Calculated properties

Crystal  Symmetry  Functional  Result
LiNpS2  I41/amd  r2SCAN  average Li Bader charge 0.92 e; average Np Bader charge 1.87 e; average S Bader charge -1.39 e
Gd2IrO6  P212121  r2SCAN  average Gd Bader charge 2.22 e; average Ir Bader charge 2.28 e; average O Bader charge -1.12 e
N3OsSr3  P63/m  r2SCAN  average Sr Bader charge 1.38 e; average Os Bader charge 0.68 e; average N Bader charge -1.53 e
GeRu4V3  Pmmm  r2SCAN  average V Bader charge 1.13 e; average Ru Bader charge -0.90 e; average Ge Bader charge 0.22 e
NiSc3Te2Y3  P-62m  r2SCAN  average Y Bader charge 1.28 e; average Sc Bader charge 0.94 e; average Ni Bader charge -3.01 e; average Te Bader charge -1.83 e
AgSb3Sn2  Cc  r²SCAN+rVV10  average Ag Bader charge -0.13 e; average Sn Bader charge 0.35 e; average Sb Bader charge -0.19 e
BaGa2MgSn2  P-3m1  r2SCAN  average Ba Bader charge 1.24 e; average Mg Bader charge 1.46 e; average Ga Bader charge -0.49 e; average Sn Bader charge -0.86 e
Au5GeIn4  P1  r2SCAN  average Au Bader charge -0.68 e; average In Bader charge 0.74 e; average Ge Bader charge 0.44 e